First-principles data

An In atom (with a share of the trapped electrons; neighbours O at 2.11, 2.15 and 2.20 Å; nearest metal In at 2.80 Å; 2.22 Å from the defect) at an O vacancy holding one H (charge -1; as H on metal; the missing O was bonded to 2 In and 2 Ga; nearest metals Ga at 2.0 Å, In at 2.1 Å, In at 2.2 Å, Ga at 2.2 Å and In at 3.5 Å) in amorphous indium gallium zinc oxide with an atomic ratio of In:Ga:Zn = 3:2:1 was studied in r2SCAN (remark: not checked against measurements; a learned potential made the glass; metals trap two of the electrons, and in HSE06 such forms are almost never as stable as charge +1; without the cell's charged background, about 0.2 eV higher per unit of positive charge; with the core hole its sign may differ), where its initial-state In 1s binding-energy shift (relative to its element's mean in the defect-free film) equals 0.18 eV and its initial-state In 1s binding-energy shift (relative to the same atom without the defect) equals 0.21 eV. Within r2SCAN, an In atom (bonded to 6 O; 3.56 Å from the defect) at interstitial H (charge -1; as H on metal; nearest metals In at 1.8 Å, Zn at 1.9 Å, Zn at 2.1 Å, Zn at 2.3 Å and In at 3.2 Å) in a-InGaZnO4 cooled at a rate of 3 × 10¹² K/s (remark: not checked against measurements; a learned potential made the glass; usually not the lowest form at this charge; includes a lasting rearrangement of the glass; without the cell's charged background, about 0.2 eV higher per unit of positive charge; with the core hole its sign may differ) is found to have an initial-state In 1s binding-energy shift (relative to its element's mean in the defect-free film) of 0.01 eV and an initial-state In 1s binding-energy shift (relative to the same atom without the defect) of 0.24 eV.